compound	space group	case	functional	result
HgSeTe2Zn2	P3m1	-	SevenNet-0 (machine-learned potential)	lowest zone-centre optic mode frequency (negative when imaginary) 27.26 cm-1
SnSiO4	Cmmm	+2.25% shear strain between [001] and [010]	DFT (LDA)	lowest zone-centre optic mode frequency (negative when imaginary) 135.8 cm-1; ε_∞ (isotropic average) 4.035; long-wavelength index of refraction (isotropic average) 2.009
YGaAlN3	Imm2	-	PET-OMat-S (machine-learned potential)	lowest zone-centre optic mode frequency (negative when imaginary) -227.5 cm-1
hexagonal close-packed Al	-	-	optB88-vdW	lowest zone-centre optic mode frequency (negative when imaginary) 110.7 cm-1
rutile O2Sn	-	-	PET-OMat-S (machine-learned potential)	lowest zone-centre optic mode frequency (negative when imaginary) -60.22 cm-1
ScAlN2	P4/mmm	-	PET-MAD-S 1.6 (machine-learned potential)	lowest zone-centre optic mode frequency (negative when imaginary) 171.3 cm-1
ordered Sn0.375Si0.625	R3m	-	MACE-MPA-0 (machine-learned potential)	lowest zone-centre optic mode frequency (negative when imaginary) 46.60 cm-1
B4Ir5	P63/mmc	-	PET-OMat-S (machine-learned potential)	lowest zone-centre optic mode frequency (negative when imaginary) 51.72 cm-1
IPZn2	P-6m2	-	PET-OMAD-S (machine-learned potential)	lowest zone-centre optic mode frequency (negative when imaginary) 14.63 cm-1
ordered W0.5Mo0.5O3	P4mm	(001) biaxial strain, ε_∥ = -1.5%, ε_⊥ = 0	PET-MAD-S 1.6 (machine-learned potential)	lowest zone-centre optic mode frequency (negative when imaginary) -133.4 cm-1
HfSiC2	P63mc	-	DFT (PBE)	lowest zone-centre optic mode frequency (negative when imaginary) 46.81 cm-1
GeSSe	P3m1	-	PBE+D3(BJ)	lowest zone-centre optic mode frequency (negative when imaginary) 143.1 cm-1
S2Zr	-	2D sheet	MACE-MPA-0 (machine-learned potential)	lowest zone-centre optic mode frequency (negative when imaginary) 169.4 cm-1
wurtzite CdTe	P63mc	+3% biaxial strain in the (0001) plane, other dimensions held	Stillinger-Weber (force field)	lowest zone-centre optic mode frequency (negative when imaginary) 47.07 cm-1
B2NP	P-3m1	-	rev-vdW-DF2	lowest zone-centre optic mode frequency (negative when imaginary) -650.9 cm-1
ordered PbS0.5Se0.25Te0.25	Pmmm	-	SevenNet-0 (machine-learned potential)	lowest zone-centre optic mode frequency (negative when imaginary) -71.60 cm-1
CSiSnZr	P3m1	-	PET-MAD-S 1.6 (machine-learned potential)	lowest zone-centre optic mode frequency (negative when imaginary) 47.96 cm-1
IrPdSi2	Pmm2	-	PET-OMat-S (machine-learned potential)	lowest zone-centre optic mode frequency (negative when imaginary) 42.33 cm-1
K3RbF4	Cmmm	-	PET-MAD-S 1.6 (machine-learned potential)	lowest zone-centre optic mode frequency (negative when imaginary) 79.96 cm-1
CuAl	P-6m2	-	DFT (LDA)	lowest zone-centre optic mode frequency (negative when imaginary) 182.6 cm-1
SiSn	P63mc	+1% uniaxial strain along [1-100]	DFT (PBE)	lowest zone-centre optic mode frequency (negative when imaginary) 49.82 cm-1
O8Ti3V	Cm	-	MACE-MPA-0 (machine-learned potential)	lowest zone-centre optic mode frequency (negative when imaginary) 97.63 cm-1
2H-AgGaO2	-	-	DFT (PBE)	lowest zone-centre optic mode frequency (negative when imaginary) 37.19 cm-1; ε_∞ (isotropic average) 6.191; long-wavelength index of refraction (isotropic average) 2.488; optical anisotropy Δn (n_e − n_o) -0.089
GeO6Ti2	C222	-	SevenNet-0 (machine-learned potential)	lowest zone-centre optic mode frequency (negative when imaginary) -38.20 cm-1